| Crystal | Space group | System | Theory | Remark | Result |
|---|---|---|---|---|---|
| Rb3Bi4O12 | Im-3m | - | r2SCAN meta-GGA | - | charge-current spin polarization Pj (majority spin positive) 4 %; min. plasma freq. over all directions 2.36 eV; largest principal value of the plasma frequency tensor 2.36 eV; ρ × λ 32.7 10⁻¹⁶ Ω m²; minimum ρλ over the transport axes 32.7 10⁻¹⁶ Ω m²; ρ × λ (worst-case axis) 32.7 10⁻¹⁶ Ω m² |
| Ba16CuZn3Ga4N16 | P-1 | (021) surface | r2SCAN+rVV10 | - | surface energy per unit area 0.57 J/m2 |
| Heusler Ru2TiSi | - | - | AMSET without the carriers' screening of phonons (r2SCAN's bands fitted to HSE06's, with spin-orbit coupling) | - | hole mobility at 900 K (AMSET) 96 cm²/(V s); Seebeck coefficient calculated with AMSET at 900 K and a hole concentration of 10¹⁹ cm⁻³ 348 μV/K; μh (AMSET, 900 K, second-best axis) 96 cm²/(V s); inverse hole lifetime due to polar phonons in the impurity-free crystal at 900 K 54.0 per ps; polar optical phonon (POP) fraction of intrinsic hole scattering at 900 K 91 %; AMSET-predicted p-type electrical conductivity at a carrier density of 10¹⁹ cm⁻³ and T = 900 K 148 S/cm |
| CuScS2 | Pnma | (011) surface | r2SCAN meta-GGA | - | surface energy per unit area 0.57 J/m2 |
| 2H-MoS2 | - | carriers: electrons | PBEsol, with HSE06's band energies | - | μe (best axis, full e–ph matrix elements) 190 cm²/(V s); in-plane (basal) mobility of electrons in a uniaxial crystal 190 cm²/(V s); mobility of electrons along the unique axis c of a uniaxial crystal 14 cm²/(V s); weighted electron mobility 670 cm²/(V s); momentum relaxation time τm of electrons 48 fs; magnitude of the thermoelectric power α for electron doping of 10¹⁸ cm⁻³ within that model 560 μV/K |
| V2C | P42/mnm | (101)-oriented surface | r2SCAN meta-GGA | - | surface energy per unit area 2.82 J/m2 |
| Sr4Dy2NiAl2O11 | C2/m | - | r2SCAN, Reuss's bound at 300 K | - | Reuss bulk modulus KR at 300 K (r2SCAN) 136.3 GPa |
| Ba3Mg4Cd2As6 | I4/mmm | - | HSE06+D3 | - | formation energy -0.99 eV/atom |
| Zr6SiB11 | P-62m | (10-13)-oriented surface | r2SCAN meta-GGA | - | surface energy per unit area 2.95 J/m2 |
| Mg15NiO16 | R-3m | temperature: 300 | r2SCAN+U | without scattering by spins | average κL at 300 K without isotope scattering (r2SCAN+U, phonon BTE) 30.79 W/mK |
| LaAlN2 | P3121 | - | HSEsol | - | magnetic moment per atom 0.00 μB per atom |
| MgHgS2 | P-4m2 | - | HSE06 hybrid DFT | - | computed Eg 2.08 eV |
| CeTa3S6 | R32 | - | r2SCAN meta-GGA | the magnetic order is undecided | magnetic moment per atom 0.10 μB per atom |
| Er2Ni2Si3 | Cmcm | - | linear response in r2SCAN | - | electron-phonon coupling strength 0.35 |
| Mg4Ga2SiB2 | P-6m2 | - | r2SCAN meta-GGA | - | intermediate-to-maximum principal plasma frequency ratio 1; solar absorptance of a flat surface 23 %; light transmittance τv of a layer of thickness 10 nm under daylight illumination 22 %; plasmonic figure of merit −ε′/ε″ at 633 nm 0.85; reflectance at 633 nm 70 %; polarization-dependent reflectance difference (633 nm) 39 points |
| BiCdI2 | P-3m1 | temperature: 300 | r2SCAN+rVV10 | - | maximum directional lattice thermal conductivity at 300 K from the Boltzmann transport equation with r2SCAN 1.25 W/mK; isotopically pure average lattice thermal conductivity at 300 K (r2SCAN, BTE) 0.92 W/mK; relative weight of four-phonon processes in the scattering of heat-conducting phonons at 300 K (r2SCAN Boltzmann transport) 13.0 %; mean free path above which phonons carry half of the heat at 300 K (Boltzmann transport, r²SCAN) 10.6 nm; κph,a (300 K, r2SCAN BTE) 1.25 W/mK; κ_lat,b (300 K, BTE, r2SCAN) 1.25 W/mK |
| VB3 | R-3m | - | r2SCAN meta-GGA | - | atomic volume 8.4 Å3/atom |
| MgFeAlO4 | Imma | temperature: 300 | r2SCAN+U | without scattering by spins | maximum directional κL at 300 K from the r2SCAN+U phonon Boltzmann transport equation 33.17 W/mK; average κL at 300 K without isotope scattering (r2SCAN+U, phonon BTE) 32.33 W/mK; a-axis lattice thermal conductivity κ_lat at 300 K (r2SCAN+U, phonon BTE) 31.35 W/mK; lattice thermal conductivity along the b axis at 300 K (BTE, r2SCAN+U) 31.21 W/mK; lattice thermal conductivity along the c axis at 300 K (BTE, r2SCAN+U) 33.17 W/mK |
| RuAsP3 | Pc | - | HSE06 hybrid DFT | - | computed Eg 1.24 eV |
| YZnSn | P63/mmc | - | r2SCAN meta-GGA | - | magnetic moment per atom 0.00 μB per atom |
| Ba2WO5 | Cmc21 | - | r2SCAN meta-GGA | - | electronic contribution to the dielectric constant from r2SCAN 3.61 |
| CaZrTiN3 | P3m1 | - | r2SCAN+rVV10 | - | shear modulus of elasticity 152 GPa; elastic modulus (E) 367 GPa |
| Bi4Ta2O11 | P-1 | - | r2SCAN meta-GGA | - | κph,a (300 K, r2SCAN BTE) 1.47 W/mK; κ_lat,b (300 K, BTE, r2SCAN) 1.92 W/mK; κph ∥ c (300 K, BTE, r2SCAN) 1.30 W/mK; mean free path above which phonons carry half of the heat at 300 K (Boltzmann transport, r²SCAN) 11.8 nm; isotopically pure average lattice thermal conductivity at 300 K (r2SCAN, BTE) 1.56 W/mK; relative weight of four-phonon processes in the scattering of heat-conducting phonons at 300 K (r2SCAN Boltzmann transport) 14.5 % |
| Si(SO4)2 | P-3 | - | HSE06 hybrid DFT | - | computed Eg 7.49 eV |
| chalcopyrite InAlAs2 | - | - | r2SCANh | - | computed Eg 1.80 eV |
| tolovkite (IrSbS) | P213 | (100) surface | r2SCAN meta-GGA | - | ionization potential 5.10 eV |
| ferruccite (NaBF4) | Cmcm | element: B, hole: whole | r2SCAN, with a whole hole | - | first-inflection energy of the boron K absorption edge with a full 1s core hole 199.0 eV; full-core-hole first-peak position in B 1s XAS 199.4 eV; B K-edge XANES first-peak cross section (full core hole) 34.562 Mb; B K-edge XAS energy at maximum intensity, E_max (FCH) 199.4 eV |
| Ag2In2TeSe3 | C2 | - | r2SCAN+rVV10 | - | atomic volume 29.0 Å3/atom |
| Ta2VRe2 | I4/mmm | spin-orbit: if heavy | the bands' velocities (r2SCAN, with PBEsol's spin-orbit correction) | - | bare plasma frequency from the r2SCAN functional, after any correction for spin-orbit effects 4.75 eV |
| Cu4Ga3AlSe8 | P-4 | - | r2SCAN meta-GGA | - | magnetic moment per atom 0.00 μB per atom |
| Ca2BeSiF2 | P63/mmc | - | r2SCAN meta-GGA | - | electronic part of the relative permittivity (εel) 6.58; min. optical phonon freq. (Γ point) 86 1/cm; ω_max(Γ) with LO–TO splitting 598 1/cm; lowest IR-active phonon frequency 227 1/cm; zero-frequency birefringence 0.39 |
| ZnGeSe3 | I-42d | - | r2SCAN+rVV10 | - | shear modulus of elasticity 23 GPa; elastic modulus (E) 60 GPa |